DFT results

Calculations on an O atom (neighbours Ga at 1.81 Å (which has 4 O), Zn at 2.06 Å (3 O), In at 2.44 Å (6 O), In at 2.44 Å (6 O); 3.13 Å from the defect) at an O vacancy with one H 2.1 Å away (charge -1; as H on metal; the missing O was bonded to 3 In and 1 Zn; the metals nearest to the vacant site are Zn at 1.7 Å, In at 1.7 Å, In at 2.1 Å, In at 2.6 Å and Zn at 3.6 Å) in amorphous InGaZnO_x (In/Ga/Zn molar ratio 2/1/2) with DFT (r2SCAN) (remark: such values missed their lab check; a learned potential made the glass; it may ionize in a larger cell; metals trap two of the electrons, and in HSE06 such forms are almost never as stable as charge +1) yield a C_Q (e²qQ/h) of ¹⁷O of -3.07 MHz and a quadrupolar asymmetry parameter η_Q of 0.49.